formula, symmetry, system, lab value, method, remark, result
ZnSmCsTe₃, No. 63, -, "density 5.575 g/cm³ (orthorhombic, 153 K, calculated from X-ray cell)", r²SCAN+rVV10, 4f levels left out, energy above hull 0.0 meV/atom; density 5.56 g/cm³; formation energy with spin-orbit coupling -1.301 eV/atom
MgMn2WO6, P21/c, at 300 K, -, r²SCAN+U, -, frequency below which heat is carried in 100 nm grains (50%) 71 cm-1; frequency below which heat is carried in 100 nm grains (90%) 304 cm-1